{"compound": "Si substituting for Co at the coincidence interface of B20 CoSi(001) with TiN(001)", "system": "antisite areal density 1/0.77 nm⁻², 4:9 coincidence-site supercell, twisted by 0°, with -2.4% and -2.4% strain on TiN", "method": "DFT-PBEsol", "remark": "not checked against measurements; an idealized interface, with no sites tried inside the TiN; the interface was relaxed in a higher electronic state", "minimum segregation energy over all sites, relative to a substitutional site in bulk CoSi (negative if bound) [eV]": -1.77}
{"compound": "Mn substituting Co at the coincidence heterointerface of B20-structure CoSi(001) with O-terminated α-quartz SiO2(0001)", "system": "Co-site substitutional solute 1.7 Å off the interface plane, 1 solute per 1.54 nm², 8:7 surface-cell ratio, 0° in-plane rotation, SiO2 under 2.9% and 1.8% strain", "method": "DFT-r2SCAN", "remark": "not checked against measurements; an idealized interface, with no sites tried inside the SiO2; the partner has distorted; r2SCAN probably overstates its magnetism; the host has moments that may be an artifact; the interface was relaxed in a higher electronic state", "segregation energy from substitutional solution in the CoSi bulk (negative when the solute is bound) [eV]": -0.66}